formula & case & functional & remark & ΔG‡(25 °C, largest rise from reactants or any earlier minimum) [kJ mol⁻¹] & log10 of the Eyring rate constant per bond (s⁻¹) at 25 °C and 1 M etchant \\
\hline
SiH(SiH$_3$)$_2$–Cl + HF reaction in water (Si–Cl cleavage, cluster model of Si following a halogen etch) & 3 additional explicit water molecules, 1 M etchant, associative mechanism & DLPNO-CCSD(T)/CBS//B3LYP-D4 plus ωB97M-V/SMD solvation & this method missed its lab check & 44.2 & 5.1 \\